r2SCAN+U gives PuTiF6 (P-1, triclinic) an energy of formation of -3.85 eV per atom.